First-principles data

Calculations on gaseous BCl(OH) (name: chloro(hydroxo)boron) with ωB97M-V without VV10//ωB97X-D3(BJ) yield a μ of 2.00 D.
With scalar-relativistic r2SCAN, we obtain for an isolated pair of neutral Cr and Xe atoms (lowest electronic state found, positive if the Xe end is positive) a dipole moment at a separation of 0.3 Å of 2.05 D, a dipole moment at a separation of 0.35 Å of 0.52 D, a dipole moment at a separation of 0.4 Å of -0.89 D, a dipole moment at a separation of 0.45 Å of -2.15 D, a dipole moment at a separation of 0.5 Å of -1.95 D and a dipole moment at a separation of 0.6 Å of -2.25 D.
With scalar-relativistic r2SCAN, we obtain for a two-atom system of uncharged H and Li in free space (lowest-lying state found, taken as positive with the positive pole at Li) a dipole moment at a separation of 0.25 Å of 0.27 D, a dipole moment at a separation of 0.3 Å of 0.25 D, a dipole moment at a separation of 0.35 Å of 0.27 D, a dipole moment at a separation of 0.4 Å of 0.78 D, a dipole moment at a separation of 0.45 Å of 2.75 D and a dipole moment at a separation of 0.5 Å of 5.15 D.
Calculations on an isolated pair of neutral Cl and Xe atoms (lowest electronic state found, positive if the Xe end is positive) with scalar-relativistic r2SCAN yield a dipole moment at a separation of 0.6 Å of -1.10 D, a dipole moment at a separation of 0.7 Å of 1.05 D, a dipole moment at a separation of 0.8 Å of 2.13 D, a dipole moment at a separation of 0.9 Å of 0.04 D, a dipole moment at a separation of 1 Å of -0.45 D and a dipole moment at a separation of 1.1 Å of -0.69 D.
Calculations on gaseous SeCl(SMe) (name: chloro(methanethiolato)selenium) with ωB97M-V without VV10//ωB97X-D3(BJ) yield a μ of 2.32 D.
With scalar-relativistic r2SCAN, we obtain for a two-atom system of uncharged F and Te in free space (lowest-lying state found, taken as positive with the positive pole at Te) a dipole moment at a separation of 0.2 Å of 4.14 D, a dipole moment at a separation of 0.25 Å of 3.75 D, a dipole moment at a separation of 0.3 Å of 2.36 D, a dipole moment at a separation of 0.35 Å of 0.75 D, a dipole moment at a separation of 0.4 Å of 0.57 D and a dipole moment at a separation of 0.45 Å of 1.21 D.
With PBE0-D3(BJ), we obtain for gaseous [AlCl2Br]2 an electric dipole moment of 0.01 D, a HOMO level of -8.91 eV, a computed HOMO–LUMO gap of 7.61 eV, a zero-point correction of 26.6 kJ mol⁻¹, a standard molar entropy at 298 K of 482 J/(mol K) and a harmonic wavenumber of the most intense infrared absorption of 429 cm-1.
With ωB97X-D3(BJ), we obtain for gaseous WH(SiHCl2)Cp2 a dipole moment μ of 6.13 D.
With rev-vdW-DF2, we obtain for gaseous Ga(C5H10NOS)3 (C5H10NOS has SMILES CCN(CC)C(=O)[S-]) (from the crystal with space group P-1, 2 formula units per primitive cell, hypothetical packing copied from the In analogue) a dipole moment μ of 1.73 D, a Ga-O bond length (avg.) of 2.048 Å and a Ga-S bond length (avg.) of 2.427 Å.
Calculations on gaseous RhH(acac)(NH2)(cod) (acac: acetylacetonate, cod: 1,5-cyclooctadiene) with ωB97X-D3(BJ) (remark: a species has a lower, rearranged form) yield a dipole moment μ of 3.30 D.
Calculations on gaseous SiCl(CH3)3 with ωB97X-D3(BJ) yield a dipole moment μ of 2.32 D.
With ωB97M-V without VV10//ωB97X-D3(BJ), we obtain for gaseous Hacac (name: acetylacetone (enol)) a μ of 3.15 D and a mean static electronic polarisability of 11.0 Å3.
Calculations on gaseous In2(C6H9F3NO)2(Me)4 (C6H9F3NO has SMILES CC(C)(C)N=C([O-])C(F)(F)F) (from the crystal with space group P21/c, 2 formula units per primitive cell, hypothetical packing copied from the Al analogue, an ordered model of a disordered crystal) with rev-vdW-DF2 yield a dipole moment μ of 1.55 D, an In-N bond length (avg.) of 2.442 Å, an In-O bond length (avg.) of 2.378 Å and an In-C bond length (avg.) of 2.152 Å.
Calculations on gaseous CH3CH2OCH3 with ωB97X-D3(BJ) yield a dipole moment μ of 1.30 D.
With ωB97X-D3(BJ), we obtain for gaseous RuO(NH2NH)F3 a dipole moment μ of 4.75 D.
Calculations on gaseous Al(CH2SiH2CH2SiH2OCH(CH3)2)(CH3)2 with ωB97X-D3(BJ) yield a dipole moment μ of 4.27 D.
With PBE0-D3(BJ), we obtain for gaseous PH2(CF3) an electric dipole moment of 1.83 D, a HOMO level of -8.53 eV, a computed HOMO–LUMO gap of 8.02 eV, a zero-point correction of 84.2 kJ mol⁻¹, a standard molar entropy at 298 K of 312 J/(mol K) and a harmonic wavenumber of the most intense infrared absorption of 1168 cm-1.
Calculations on gaseous MgCp2(NH3) with PBE0-D3(BJ) yield an electric dipole moment of 4.63 D, a HOMO level of -5.69 eV, a computed HOMO–LUMO gap of 4.90 eV, a zero-point correction of 537.7 kJ mol⁻¹, a standard molar entropy at 298 K of 473 J/(mol K) and a harmonic wavenumber of the most intense infrared absorption of 782 cm-1.
Calculations on gaseous As(SiMe3)Cl2 with PBE0-D3(BJ) yield an electric dipole moment of 3.39 D, a HOMO level of -6.87 eV, a computed HOMO–LUMO gap of 5.29 eV, a zero-point correction of 300.3 kJ mol⁻¹, a standard molar entropy at 298 K of 461 J/(mol K) and a harmonic wavenumber of the most intense infrared absorption of 863 cm-1.
Calculations on gaseous RhHCpI with ωB97X-D3(BJ) yield a dipole moment μ of 5.91 D.
Calculations on gaseous TaF4(OH) with PBE0-D3(BJ) yield an electric dipole moment of 2.15 D, a HOMO level of -11.15 eV, a computed HOMO–LUMO gap of 8.92 eV, a zero-point correction of 58.2 kJ mol⁻¹, a standard molar entropy at 298 K of 372 J/(mol K) and a harmonic wavenumber of the most intense infrared absorption of 664 cm-1.
Calculations on a two-atom system of uncharged Be and Xe in free space (lowest-lying state found, taken as positive with the positive pole at Xe) with scalar-relativistic r2SCAN yield a dipole moment at a separation of 0.9 Å of 1.23 D, a dipole moment at a separation of 1 Å of 1.67 D, a dipole moment at a separation of 1.1 Å of 2.01 D, a dipole moment at a separation of 1.2 Å of 6.35 D, a dipole moment at a separation of 1.3 Å of 6.73 D and a dipole moment at a separation of 1.4 Å of 6.97 D.
Calculations on gaseous InMeF (name: fluoro(methyl)indium) with ωB97M-V without VV10//ωB97X-D3(BJ) yield a μ of 3.47 D.
Calculations on a two-atom system of uncharged N and Y in free space (lowest-lying state found, taken as positive with the positive pole at Y) with scalar-relativistic r2SCAN yield a dipole moment at a separation of 0.45 Å of 0.47 D, a dipole moment at a separation of 0.5 Å of 0.39 D, a dipole moment at a separation of 0.6 Å of 0.03 D, a dipole moment at a separation of 0.7 Å of 0.06 D, a dipole moment at a separation of 0.8 Å of 0.96 D and a dipole moment at a separation of 0.9 Å of 1.91 D.